Q: What does rSCAN give for orthorhombic Sc₂YAlAs₄ in Pmmm (5 GPa)?
A: The mean density of states in a window of roughly ±0.2 eV centred on EF is 0.090 states/eV per atom.